First-principles data

r2SCAN meta-GGA run on U4O7 (P-43m, #215) finished: D_calc = 10.83 g/cc, cohesive energy of the solid = 7.25 eV per atom, density of states at the Fermi level = 0.50 per eV per atom
r2SCAN meta-GGA run on Heusler YPd2Sb finished: net magnetic moment μ = 0.00 μB/atom
r2SCAN meta-GGA run on LiReNF5 (P-1, #2) finished: FM stabilisation energy against the most favourable competing order = -43 meV per magnetic atom
PBEsol+DMFT at 600 K run on KNiO2 (C2/m, #12), double counting: following, kelvin: 600 finished: proportion of states on the magnetic ions at that gap's poorer edge = 45 %
GGA-PBE run on strontium fluoroiodide (P4/nmm, #129) finished: net magnetic moment μ = 0.00 μB/atom
r2SCAN meta-GGA run on mercuric fluoride (P6_3/mmc, #194) finished: formation energy per atom = -1.49 eV per atom [lab value: HgF2 (Fm-3m): formation enthalpy -405 kJ/mol (298 K)]
GGA-PBEsol run on NaLaMnH7 (P-42_1m, #113) finished: calculated energy band gap = 1.01 eV
GGA-PBE run on wurtzite-stannite Ag2HgSnSe4 finished: formation energy per atom = -0.24 eV per atom
r2SCAN meta-GGA run on NaAuF6 (R-3, #148) finished: F2 release energy = 1.55 eV per molecule, weight fraction released as F2 in the first step = 11.4 %
r2SCAN meta-GGA run on Li2HfN2 (P4_2/nmc, #137) finished: D_calc = 6.39 g/cc, decomposition energy (negative if stable) = 127 meV atom⁻¹, cohesive energy of the solid = 5.05 eV per atom
diffusion Monte Carlo on cohesion (with LDA's fixed nodes, against r²SCAN+rVV10) run on anti-bixbyite beryllium phosphide finished: DMC correction to E_coh = -0.41 eV per atom
HSE06 hybrid DFT run on TiVO4 (Cmmm) finished: atomic volume = 10.0 Å^3/atom